First-principles data

| crystal | symmetry | system | experimental value | method | remark | result |
|---|---|---|---|---|---|---|
| L12 Fe3Ga | - | - | - | DFT-r2SCAN | - | bulk modulus 172 GPa |
| rhombohedral MgInAlO4 | R3m, rhombohedral | uniaxial strain ∥ [1-100]: +1% | - | PBE+rVV10L | - | calculated smallest direct gap 2.601 eV |
| monoclinic Hf2WTiO8 | C2/m, monoclinic | +0.8% equibiaxial strain in (010) | - | DFT-PBE | - | calculated band gap 0.00 eV |
| orthorhombic LiScSe2 | Imma, orthorhombic | - | - | DFT-PBEsol | doubtful: a reported test of magnetic order or of stability may not show what is said of it | highest zone-centre vibration of the computed cell 256.2 cm⁻¹ |
| rhombohedral TiBiFe2O6 | R3, rhombohedral | at 1.5 GPa | - | DFT-PBEsol | not the ground state | net magnetic moment 0.90 μB per atom |
| In7GaTeSe7 | P3m1 | - | - | DFT-r2SCAN | doubtful: it includes the strain energy of another functional's geometry | formation energy -0.64 eV per atom |
| AgPdMn2As2 | P-4m2 | - | - | SevenNet-l3i5 (machine-learned potential) | not the ground state; without LO-TO splitting | highest zone-center phonon frequency 241 cm⁻¹ |
| rocksalt BaSe | Fm-3m, cubic | uniaxial strain ∥ [111]: +1.2% | unstrained BaSe (B1, Fm-3m): density 5.02 g/cm³; unstrained BaSe (Fm-3m): a = 6.6 Å | DFT-PBEsol | - | lattice constant a 6.558 Å; density 5.095 g/cm³; mean distance to the nearest neighbour 3.279 Å; shortest distance from Ba to its first shell of neighbours 3.279 Å; longest distance from Ba to its first shell of neighbours 3.279 Å; mean transverse strain -0.391 % |
| tetragonal Al3PAs2 | I-4m2, tetragonal | - | - | DFT-PBE | - | lowest optical phonon at the zone centre (negative if imaginary) 92.68 cm⁻¹; mean electronic relative permittivity 9.037; long-wavelength refractive index (mean over directions) 3.006 |
| TiNbRuAl | F-43m | at 10 GPa | - | DFT-PBEsol | - | density of states within about 0.2 eV of the Fermi level 1.162 states/eV per atom; mean Fermi velocity 2.672 10⁵ m/s |
| orthorhombic LaNiC2 | Amm2, orthorhombic | - | - | WC | - | volume 13.6 Å³ per atom |
| monoclinic Co3Ni2Si10 | C2/m, monoclinic | (001) in-plane biaxial strain of +2.4%, no out-of-plane cell relaxation | - | DFT-PBE | - | mean distance to the nearest neighbour 2.339 Å; shortest distance from Ni to its first shell of neighbours 2.370 Å; longest distance from Ni to its first shell of neighbours 2.395 Å |
| L10 PdNi | P4/mmm | - | - | DFT-PBEsol | - | longitudinal speed of sound in a polycrystal 5.400 km/s; transverse speed of sound in a polycrystal 2.732 km/s; elastic Debye temperature 392.0 K |
| orthorhombic BaTiO3 | Amm2, orthorhombic | +1% equibiaxial strain in (001) | unstrained BaTiO3 (tetragonal, P4mm): smallest direct gap 3.13 eV (single crystal, 298 K, from k^2 extrapolation, optical absorption edge) | GW (G₀W₀@PBE) | - | calculated smallest direct gap 3.983 eV |
| monoclinic HfSnCl8 | P2, monoclinic | uniaxial strain ∥ [100]: -4.5% | - | DFT-PBE | - | calculated band gap 2.38 eV |
| monoclinic PbZn2SeTe2 | Cm, monoclinic | - | - | DFT-r2SCAN | - | calculated band gap 0.72 eV |